hexagonal ZrPd₂Sb in P6₃/mmc was studied in hybrid DFT (HSE06) (remark: doubtful: it includes the strain energy of another functional's geometry), where its enthalpy of formation equals -0.9 eV/atom.

TiNb3Al12 in Im-3m was studied in SCAN, where its theoretical band gap equals 0.0 eV.

The (100) surface of Hg3Zn2Te5 in I-4m2 (8.9 Å film) was studied in DFT (r2SCAN), where its VBM depth below vacuum equals 5.2 eV.

wurtzite ZnO in P63mc was studied in DFT (r2SCAN), where its median of the energy distribution of optical transitions equals 8.044 eV.

The Va(P)[0] defect (site 6 of 6) in trigonal GaB₂P₃ in P3m1 (vs. pure elements, 48 atoms/cell) was studied in DFT (LDA) (remark: doubtful: it includes the strain energy of another functional's geometry), where its E_form equals 4.6 eV.

The Va(As)[0] defect (site 2 of 6) in rhombohedral In₆AlAs₆Sb in R3m (vs. pure elements, 42 atoms/cell) was studied in DFT (r2SCAN) (remark: doubtful), where its E_form equals 2.8 eV.

The (11-20) surface of WB2 in R-3m (9.0 Å film) was studied in BLYP (remark: doubtful: it includes the strain energy of another functional's geometry), where its specific surface energy equals 2.2 J m⁻².

Mo substituting for Hf (next to 6 C) in HfZrCN in P3m1 (1 in 8) was studied in DFT (PBEsol), where its energy of substitution equals 1.4 eV.

a monoclinic ordered PbSe₀.₇₅Te₀.₂₅(001) slab in P2₁/m (10.1-Å-thick slab) was studied in vdW-DF3-opt2, where its E_vac − E_CBM equals 4.1 eV.

The (11-20) surface of In2Ga2PSb3 in P3m1 (4.3 Å film) was studied in EV93, where its VBM depth below vacuum equals 4.9 eV.

Within HSEsol, rhombohedral InGeBr₃ in R3̄ is found to have a theoretical minimum direct band gap of 2.139 eV.

Within rev-vdW-DF2, monoclinic PtPdS₄ in C2/m (remark: doubtful) is found to have a conduction-band effective mass of 0.52 m_0.

tetragonal Zr₃Se₂ in I4/mmm was studied in hybrid DFT (HSE06) (remark: doubtful: it includes the strain energy of another functional's geometry), where its enthalpy of formation equals -1.2 eV/atom.

Within hybrid DFT (HSE06), S substituting for I in Cu2HgI4 in P-42m (1 in 16) (remark: doubtful: it includes the strain energy of another functional's geometry) is found to have an energy of substitution of 1.5 eV.

The Ru(Fe) defect in rhombohedral Nb₂Fe₃Co in R3̄m (1 out of 12) was studied in DFT (PBEsol), where its energy of substitution equals 0.2 eV.

Within DFT (r2SCAN), Ge substituting for As (site 3 of 4) in In3Al3N2As4 in P3m1 (1 in 12) is found to have a N(E) within ~0.4 eV of EF of 0.117 states/eV per atom.

The (110) surface of Sc2RuNi in P4/mmm (6.7 Å film) was studied in DFT (LDA) (remark: doubtful: it includes the strain energy of another functional's geometry), where its specific surface energy equals 2.2 J m⁻².

a tetragonal Sc₂CoIn(110) slab in P4/mmm (4.5-Å-thick slab) was studied in DFT (r2SCAN), where its specific surface energy equals 1.4 J m⁻².

Within hybrid DFT (HSE06), a monoclinic LaPd₂Sn₂(010) slab in C2/m (13.6-Å-thick slab) (remark: doubtful: it includes the strain energy of another functional's geometry) is found to have a specific surface energy of 1.2 J m⁻².

The Co(Ni) defect in rhombohedral Ca₄Ni in R3̄m (1 out of 7) was studied in r²SCAN+rVV10, where its N(E) within ~0.4 eV of EF equals 0.697 states/eV per atom.

orthorhombic Mn₃Al₃Si₂Ge in Fmm2 was studied in DFT (PBEsol), where its polycrystalline shear wave velocity equals 4.899 km/s and its θD^el equals 699.1 K.

a tetragonal LaTa₂Ru₃(110) slab in P4/mmm (6.6-Å-thick slab) was studied in HSEsol+SOC, where its vacuum work function equals 3.9 eV.

Within hybrid DFT (HSE06), the Va(Na)[0] defect in orthorhombic K₂NaI₃ in Immm (30-atom host supercell) (remark: doubtful) is found to have a net magnetic moment of the simulation cell (spin only) of 1 Bohr magnetons.

Within AM05, the Va(Nb)[0] defect in cubic Nb₂F₅ in Im3̄m (42-atom host supercell) (remark: doubtful: the average over energy may be far from the value at the Fermi level itself, and can even change the other way) is found to have a N(E) within ~0.4 eV of EF of 0.264 states/eV per atom.